Simulation summary

DFT (r2SCAN) gives Co3NiGe4 (C2/m) a unit-cell parameter a of 11.65 angstrom, a b of 3.766 angstrom, a c of 4.838 angstrom, a D$_{calc}$ of 8.383 g/cm^3, a mean nearest-neighbour distance of 2.376 angstrom and a ∠(a, c) of the conventional cell of 101.0 °.

DFT (r2SCAN) gives MgBeZn2S4 (I-42m) a unit-cell parameter a of 5.374 angstrom, a c of 10.43 angstrom, a D$_{calc}$ of 3.222 g/cm^3 and a mean nearest-neighbour distance of 2.220 angstrom.

DFT (r2SCAN) predicts that SrCaPd2Al4Si2 (C2) (-2.4% biaxial strain in the (100) plane) has a unit-cell parameter a of 6.057 angstrom, a b of 10.73 angstrom, a c of 5.735 angstrom, a D$_{calc}$ of 4.500 g/cm^3, a mean nearest-neighbour distance of 2.611 angstrom and a smallest first-neighbour distance of calcium of 3.098 angstrom.

DFT (r2SCAN) predicts that tetragonal SnPd$_2$SrP (I4mm, no. 107) (+2.4% (001) biaxial strain) has a unit-cell parameter a of 4.561 angstrom, a c of 10.12 angstrom, a D$_{calc}$ of 7.097 g/cm^3, a mean nearest-neighbour distance of 2.679 angstrom, a smallest first-neighbour distance of tin of 2.643 angstrom and a largest Sn–ligand distance in the first coordination shell of 2.694 angstrom.

DFT (r2SCAN) predicts that Ag3Zn6Ga2BO12 (I222) (+1.5% biaxial strain in the (010) plane) has a unit-cell parameter a of 4.894 angstrom, a b of 8.021 angstrom, a c of 14.57 angstrom, a D$_{calc}$ of 6.145 g/cm^3, a mean nearest-neighbour distance of 1.870 angstrom and a smallest first-neighbour distance of zinc of 1.987 angstrom.

DFT (r2SCAN) gives trigonal Al$_2$In (P-3m1, no. 164) (-1% (0001) biaxial strain) a unit-cell parameter a of 2.979 angstrom, a c of 7.497 angstrom, a D$_{calc}$ of 4.864 g/cm^3, a mean nearest-neighbour distance of 2.875 angstrom, a smallest first-neighbour distance of indium of 2.979 angstrom and a largest In–ligand distance in the first coordination shell of 3.142 angstrom.

hybrid DFT (HSE06) predicts that cubic H$_8$N$_2$ClF (F-43m, no. 216) has a unit-cell parameter a of 7.267 angstrom, a D$_{calc}$ of 1.567 g/cm^3 and a mean nearest-neighbour distance of 1.212 angstrom.

DFT (r2SCAN) gives hexagonal Ag$_3$Pd (P6$_3$/mmc, no. 194) a unit-cell parameter a of 5.730 angstrom, a c of 4.690 angstrom, a D$_{calc}$ of 10.71 g/cm^3 and a mean nearest-neighbour distance of 2.849 angstrom.

DFT (r2SCAN) predicts that Ba2LiAg3Sn4 (P-4m2) has a unit-cell parameter a of 4.817 angstrom, a c of 11.56 angstrom, a D$_{calc}$ of 6.684 g/cm^3 and a mean nearest-neighbour distance of 2.981 angstrom.

rev-vdW-DF2 gives TiMn2S6 (C2/m) (at 4 GPa) a unit-cell parameter a of 14.24 angstrom, a b of 3.248 angstrom, a c of 6.726 angstrom, a D$_{calc}$ of 3.904 g/cm^3, a mean nearest-neighbour distance of 2.308 angstrom and a smallest first-neighbour distance of titanium of 2.386 angstrom.

DFT (r2SCAN) predicts that Cu8Ge (I4/mmm) (at 5 GPa) has a unit-cell parameter a of 7.538 angstrom, a c of 3.647 angstrom, a D$_{calc}$ of 9.310 g/cm^3, a mean nearest-neighbour distance of 2.496 angstrom, a smallest first-neighbour distance of germanium of 2.528 angstrom and a largest Ge–ligand distance in the first coordination shell of 2.557 angstrom.

DFT (r2SCAN) predicts that hexagonal PdNiPt$_8$La$_2$ (P-6m2, no. 187) has a unit-cell parameter a of 5.396 angstrom, a c of 8.657 angstrom, a D$_{calc}$ of 15.24 g/cm^3 and a mean nearest-neighbour distance of 2.716 angstrom.